DFT results

r2SCAN gives BaZrTeO$_{6}$ (P$\bar{3}$1c, trigonal) a magnitude of e²qQ/h at the Zr site of 31.1 MHz, a maximum zirconium nuclear quadrupole resonance (NQR) frequency of 9.33 MHz, a V$_{zz}$(Te) of 0.033 ×10²¹ V/m², an EFG asymmetry parameter η at the Te site of 0.00, a V$_{zz}$(O) of 9.85 ×10²¹ V/m² and an EFG asymmetry parameter η at the O site of 0.15.

r2SCAN+U gives LiEuUF8 (I-4) a n(Eu 5d) per atom summed over filled states of 0.8, an occupied Eu 5d band centre relative to E$_{F}$ of -5.20 eV, a n(Eu 4f) per atom summed over filled states of 6.2, an occupied Eu 4f band centre relative to E$_{F}$ of -1.16 eV, a n(U 6d) per atom summed over filled states of 1.2 and an occupied U 6d band centre relative to E$_{F}$ of -5.66 eV.

r2SCAN+U shifted to the HSE06 gap gives CeCrZrO$_{6}$ (P4$_{2}$nm, tetragonal) an ordinary refractive index at 589 nm of 3.18 and a real part of the refractive index for E ∥ c at 589 nm of 2.63.

r2SCAN+rVV10 gives SmYbSe$_{3}$ (Cmcm, orthorhombic) a modulus of rigidity of 26.0 GPa, an E-modulus of 69.1 GPa, a Poisson's ratio of 0.33, a ρ of 7.25 g/cm³, an inverse volume compressibility of 66.7 GPa and a universal anisotropy index A^U of 0.60.